Calculated properties

1. gaseous HfCl(NH2)3, name: triamidochlorohafnium: ωB97X-D3(BJ) Hirshfeld charge on Hf 0.75 e, Hirshfeld charge on Cl -0.26 e, partial charge carried by each NH₂ moiety in the Hirshfeld scheme -0.16 e
2. hydrogenated silicon nitride glass (SiN:H, H atomic fraction 20%) represented by Si44N62H26, reaction Si-H + H2S → Si-SH + H2 of one molecule with one Si-H bond, one typical site, r(Si–H) = 1.48 Å, CN of attacked Si = 2 H + 2 N, CN of leaving H = 1 Si: PBE0-D3(BJ) on r2SCAN+rVV10 geometries (remark: barely checked against measurements; the glass is a bond-switching model; other bonds change too; probably about 0.2 eV too low, to judge by coupled cluster on molecules) transition-state energy relative to the gas-phase molecule and pristine glass 1.73 eV
3. vacancy left by removing one Si atom from the Hf/Si-terminated (001) surface of FeB-type HfSi, most stable bulk-truncated termination: RPBE + transition-state theory with r2SCAN vibrations (remark: the same calculation in r2SCAN missed its lab check on pure metals' adatoms; this ideal face wouldn't be stable in equilibrium) base-10 logarithm of the defect diffusion coefficient (cm²/s) across [010] at 300 °C -23.6, log10 of the surface mass-transport diffusivity δD (cm³/s) at 100 °C across [010], stoichiometric crystal -63.8, log10 of the surface mass-transport diffusivity δD (cm³/s) at 300 °C across [010], stoichiometric crystal -44.3, log10 of the surface mass-transport diffusivity δD (cm³/s) at 400 °C across [010], stoichiometric crystal -38.9
4. aqueous conversion of [Cu(NO2)(H2O)5]⁺ (octahedral, doublet, ligand bound by 1 N) to [Cu(NO2)(H2O)4]⁺ (square pyramidal, doublet, ligand bound by 1 N), balanced by liquid water; ligand, in any protonation state: nitrite: LC-ωPBE-D3(BJ)/SMD//B3LYP-D4 with no outer waters (remark: not checked against measurements) standard ΔG at 25 °C -5.9 kJ mol⁻¹
5. bare monoclinic HfO2(001), ordered monolayer of the amine C8H19N (R-NH2 → RNH2*, R = octyl), 3.79 molecules per nm², 1 per cell: optB88-vdW on rev-vdW-DF2 geometries (remark: not checked against measurements) SAM formation energy per molecule vs the unfunctionalized surface and gas-phase precursor (negative if exothermic) -2.48 eV
6. RhCl(PF3)2(ads) → RhCl(PF3)(ads) + PF3(ads) on RhSi(011) with Si termination, MnP structure type, axes b < a < c: rev-vdW-DF2 (remark: this method missed its lab check; it probably has a faster way to split) energy barrier for the surface reaction from the adsorbed initial state 0.80 eV, transition-state energy referenced to the vapor-phase reactant -3.02 eV
7. third intermediate in the aqueous cleavage of the Si-O bond of Si(NH2)3-OSiH3 (a cluster model of silicon oxynitride) by acid hydrolysis with H3O⁺, 3 further explicit waters, etchant at 1 mol/L, associative path; at this point: adduct: B3LYP-D4/C-PCM Si–O distance to the leaving group 1.724 Å
8. low quartz (silicon dioxide), substitutional osmium impurity at the silicon site (Os(Si)), net magnetization 2 μB (q = +2), 1 μB (q = +1): DD-r2SCAN (remark: the spin is unsure; such values missed their lab check) vertical optical emission energy, conduction band to defect, charge +2 before capture 6.82 eV, Franck-Condon photoionization energy for electron release from charge +1 9.65 eV, vertical luminescence energy for valence-band hole capture, initial defect charge +1 0.93 eV, vertical photoionization energy for hole emission from charge state +2 3.76 eV
9. antipolar orthorhombic (Pbca) HfO2 with Ca on 3.12% of the cation sites and compensating vacancies on 1.56% of the O sites, clamped to the polar phase's (001) plane at 0% biaxial strain, in its own lowest orientation, one quasi-random Hf31CaO63 cell: r2SCAN+rVV10 Q_Bader(Ca), mean 1.58 e, Q_Bader(Hf), mean 2.73 e, Q_Bader(O), mean -1.37 e
10. interstitial O atom in the vicinity of the a-HfO2/a-InGaZnO4 interface, 0.5 Å into the amorphous HfO2 from interface 1, bonded to 1 O + 1 Zn at charge +2, bonded to 1 Hf + 1 In + 1 Zn at charge -2: r²SCAN (remark: one site in one model; includes a wider rearrangement of the stack; the defect moves or rebonds away from this site; not converged with the cell's size; its depth differs with its charge; the same calculation in HSE06 missed its lab check) spacing of the (q/q−1) and (q+1/q) charge transition levels, U_eff = ε(q/q−1) − ε(q+1/q), at q = -1 -0.90 eV
11. CoCl2(10-14) + 1 CoCl2 unit, reaction Co* + Cl* + CH4(g) → Co(CH3)* + HCl(g) at the added Co atom (originally bonded to 4 Cl), surface unit cell of 1.49 nm²: HSE06-D3(BJ)//r2SCAN+rVV10 (remark: not checked against measurements; another spin state is close in energy) reaction energy of ligand uptake 1.84 eV
12. LaRuSi2 [P21/m], r²SCAN meta-GGA geometry, axes labelled c, a, b from longest to shortest: PBEsol + Boltzmann transport with a constant mean free path (remark: not checked against measurements) transverse ordinary magnetoresistance Δρ/ρ0 (three-axis mean, B × mean free path = 100 T·nm) 1.1 %, transverse ordinary magnetoresistance Δρ/ρ0 (three-axis mean, B × mean free path = 1000 T·nm) 32 %, longitudinal orbital magnetoresistance Δρ/ρ at Bℓ = 100 T nm, averaged over three axes 0.58 %, longitudinal orbital magnetoresistance Δρ/ρ at Bℓ = 1000 T nm, averaged over three axes 15 %
13. NbF4 + SiH3F abstraction channel of the gas-phase NbF5 + SiH3 reaction: transition-state theory with Eckart tunneling on ωB97M-V//ωB97X-D3(BJ) (remark: not checked against measurements; overstated, as the saddle lies below the reactants) log10(k∞/k_coll) at 100 °C -4.5, log10(k∞/k_coll) at 200 °C -4.4, log10(k∞/k_coll) at 300 °C -4.3, log10(k∞/k_coll) at 400 °C -4.2
14. O⁺ fragment ion production via e⁻ + WOS → WS + O⁺ + 2e⁻ in the gas phase: r2SCAN-D4//ωB97X-D3(BJ) (remark: not checked against measurements; a ground state's spin is unsure) thermochemical onset at 0 K 21.29 eV
15. reaction MoH* → Mo* + H* on Mo/N-terminated β-Mo2N(001): harmonic transition-state theory on rev-vdW-DF2 (remark: this method missed its lab check on barriers) log10(k1/s⁻¹), forward step, T = 200 °C 9.8, log10(k1/s⁻¹), forward step, T = 300 °C 10.5, log10(k1/s⁻¹), forward step, T = 400 °C 10.9, log10 of the reverse rate coefficient in s⁻¹ per surface site at 300 °C, for unit coverages of the reacting species 11.1
16. CH3I/Ti5Si3(0001) with mixed Si/Ti termination: RPBE//rev-vdW-DF2 (remark: the same calculation in rev-vdW-DF2 missed its lab check on binding energies; its magnetic state may differ from rev-vdW-DF2's; the program warned about an electronic state; some starts fell apart, so it may be short-lived) harmonic free energy of adsorption at 10 Pa and 200 °C 0.59 eV, harmonic free energy of adsorption at 10 Pa and 300 °C 0.80 eV, harmonic free energy of adsorption at 10 Pa and 400 °C 1.02 eV
17. one Ir atom on free-standing pristine monolayer GaS, where it lands: r2SCAN+rVV10 (remark: this method missed its lab check) distance from the sheet's mid-plane 2.86 Å
18. antipolar Pbca-Hf0.5Zr0.5O2 with 6.25% of the host cations replaced by aluminum and 1.56% of the oxygen sites left vacant to compensate, Hf15Zr15Al2O63 SQS supercell, one configuration, matched to the polar phase's (001) plane at -2% biaxial strain, own lowest-energy orientation: HSE06 on r2SCAN+rVV10 geometries (remark: not checked against measurements) highest occupied state relative to that of the polar Pca2_1 film (anion alignment) -0.07 eV, conduction band minimum relative to that of the polar Pca21 film (aligned at the anions) -0.02 eV
19. reaction Ta(N(CH3)2)5(g) + 3/2 [Al(N(CH3)2)3]2(g) → Al3Ta(s) + 9/2 HN(CH3)2(g) + 19/2 CH3NCH2(g) + 5/2 H2(g): ωB97M(2) with measured sublimation enthalpies and rev-vdW-DF2's formation energy of the solid (remark: the same calculation in ωB97M-V missed its lab check) change in enthalpy on reaction, ΔH, at 298 K 16.34 eV
20. zinc(II) oxide, substitutional selenium impurity at the oxygen site (Se(O)), charge state 0, defect concentration 1×10²⁰ cm⁻³, orientational average: HSE06 (partly with r2SCAN force constants) + T-matrix and Boltzmann transport (remark: the same calculation in r2SCAN missed its lab check) lattice thermal conductivity at 300 K with defect scattering from the mass difference only 46.5 W/mK, lattice thermal conductivity at 300 K with defect scattering from force-constant changes only 42.1 W/mK
21. amorphous InGaZnO4, Ga atom (bonded to 4 O; 3.38 Å from the defect) at an O vacancy holding one H (charge -1; as H on metal; the missing O was bonded to 1 In, 2 Ga and 1 Zn; nearest metals Ga at 2.0 Å, Zn at 2.0 Å, Ga at 2.2 Å, In at 2.4 Å and Zn at 3.3 Å): r²SCAN (remark: not checked against measurements; a learned potential made the glass; it may ionize in a larger cell; metals trap two of the electrons, and in HSE06 such forms are almost never as stable as charge +1; without the cell's charged background, about 0.2 eV higher per unit of positive charge; with the core hole its sign may differ) initial-state chemical shift of the Ga 1s binding energy from its mean in the defect-free film -0.21 eV, initial-state contribution to the Ga 1s binding energy shift, referenced to the same atom with no defect present -0.07 eV
22. HfZrO4 [Cmmm], P on O's site, on the 4g site with 1 Hf + 2 Zr neighbours at a mean 2.10 Å: r2SCAN with HSE06 band edges (remark: such peaks were too low in GaN; this method missed its lab check on levels) luminescence band maximum for radiative capture of a hole by the defect with charge -1 1.73 eV
23. (111)-oriented CuO with a clean surface, reaction Cu* + Al(CH3)3(g) → [1 Al in Cu's place, with 1 CH3 adsorbed]* + Cu(CH3)2(g) at a top Cu atom (originally bonded to 3 O), surface unit cell of 1.39 nm²: r2SCAN+rVV10 (remark: not checked against measurements; a state may be metastable; electrons also move or pair; r2SCAN+rVV10 distorts this crystal's cell) reaction energy for the conversion step -1.25 eV
24. the gas-phase reaction Si(CF3)(NMe2)3 → Si(CF3)(NMe2)2 + NMe2: ωB97M-V//PBE0-D3(BJ) (remark: not checked against measurements) bond dissociation enthalpy, ΔH_298 420.1 kJ mol⁻¹, Gibbs free energy of reaction at 298 K and 1 bar 362 kJ mol⁻¹, Gibbs free energy of reaction at 500 K and 1 bar 321 kJ mol⁻¹, Gibbs free energy of reaction at 700 K and 1 bar 281 kJ mol⁻¹
25. (0001) face of ruthenium with 25% of its hcp hollows filled by oxygen in a 2×2 superstructure, S atom (in F3S; bonded to 3 F, and to Ru of the surface) of reacted SF4 (split into F3S (on Ru) and F (on Ru)), coverage 0.99 × 10¹⁴ cm⁻²: r2SCAN ΔSCF on r2SCAN+rVV10 geometries (remark: not checked against measurements; other products may be lower) S 2p3/2 CLS relative to S coordinated to 4 F in an isolated SF4 molecule, with the pre-adsorption surface work function added -5.04 eV, S 2p3/2 BE shift due to initial-state effects, relative to S with bonds to 4 F in SF4 vapor, with the adsorbate-free surface's WF added -0.39 eV, core-hole screening part of ΔEB(S 2p3/2) relative to S coordinated by 4 F in SF4(g), with the adsorbate-free work function Φ added -4.65 eV
26. ScF3(100) at its fivefold site, ligand transfer F* + BCl3 → Cl* + BFCl2, which hands Cl to a top Sc atom (originally bonded to 5 F), 1.62 nm² cell: transition-state theory on r2SCAN+rVV10 (remark: this method missed its lab check on barriers; a higher saddle may lie on the way; a lower path may exist; the products lie above the transition state; the saddle covers only a later part of the step) base-10 logarithm of the forward rate constant in s⁻¹ at 150 °C, with the adsorbed state as the initial state 10.2, base-10 logarithm of the forward rate constant in s⁻¹ at 250 °C, with the adsorbed state as the initial state 10.8, base-10 logarithm of the forward rate constant in s⁻¹ at 350 °C, with the adsorbed state as the initial state 11.2
27. stack of SiO2 on GaN(1-100), interface no. 1: HISS (remark: one small model of the interface; the same calculation in HSE06 missed its lab check) valence band offset, E_VBM(GaN) − E_VBM(a-SiO2) 1.15 eV, conduction band minimum of amorphous SiO2 relative to the GaN conduction band minimum 3.33 eV
28. bare GaN(10-10) surface, reaction Ga(CH3)3(g) → Ga(CH3)2* + CH3* (dissociative adsorption; Ga(CH3)2 goes to the N atom and CH3 to the Ga atom) at two top atoms that surface each other across a trough (bare Ga and bare N), surface cell area 1.32 nm²: r2SCAN+rVV10 d(Ga–N) at the TS (bond formed) 2.08 Å, d(C–Ga) at the TS (bond formed) 2.74 Å, TS bond length of the Ga–C bond that is cleaved 2.06 Å, lower bound on the magnitude of the imaginary frequency at the transition state 52 1/cm
29. NO adsorbed on Co/Si-terminated CoSi(100): detailed balance with unit sticking on r2SCAN+rVV10//rev-vdW-DF2 (remark: the same calculation in rev-vdW-DF2 missed its lab check on binding energies; the slab's lower magnetic state isn't used) lg(k_des/s⁻¹) at T = 200 °C -10.1, lg(k_des/s⁻¹) at T = 300 °C -5.6, lg(k_des/s⁻¹) at T = 400 °C -2.4
30. Rh_i in amorphous Ru72B28, seeded in the largest open-volume sites and relaxed, site-averaged: RPBE on r2SCAN geometries (remark: not checked against measurements; a learned potential made the glass) heat of solution relative to bulk Rh 0.75 eV
31. one extra Sr atom in 7% F fluorosilicate glass (SiOF), q = +2 e, Fermi level in mid-gap, arithmetic mean over the global-minimum sites of the cells: HSE06 on r2SCAN geometries (remark: not checked against measurements; the glass is a bond-switching model) incorporation energy relative to an isolated Sr atom -4.29 eV
32. gaseous MgF(NH2)⁺, doublet, cation of: amidofluoromagnesium: ωB97X-D3(BJ) energy of zero-point vibrations 0.695 eV, lowest harmonic vibrational wavenumber 79 1/cm, maximum harmonic vibrational wavenumber 3513 1/cm